Computed values

At the DFT-r2SCAN level, MnFe3Si8 [P4/mmm] shows a magnetic moment of 0.10 μB/atom. According to DFT-r2SCAN, tetragonal intermetallic WFePd<sub>6</sub> [P4/mmm] has a magnetic moment of 0.00 μB/atom. At the DFT-r2SCAN level, tetragonal intermetallic NbNi<sub>14</sub>Sn [P4/mmm] shows a magnetic moment of 0.39 μB/atom. According to r2SCAN+U, tetragonal BCuGdO<sub>5</sub>Ra [P4bm] has a magnetic moment of 0.00 μB/atom. At the DFT-r2SCAN level, SrRh2Ga2B [P4/mmm] shows a magnetic moment of 0.06 μB/atom. According to DFT-r2SCAN, tetragonal intermetallic Fe<sub>2</sub>CrAl [P4/mmm] has a magnetic moment of 0.00 μB/atom. Experiment gives Fe2CrAl (L21, Fm-3m) a saturation moment per atom of 0.417 μB (4.2 K). At the DFT-r2SCAN level, cubic intermetallic NbNiRhIn [F-43m] shows a magnetic moment of 0.24 μB/atom. At the DFT-r2SCAN level, Sc10RuAl3 [P63/mmc] shows a magnetic moment of 0.00 μB/atom.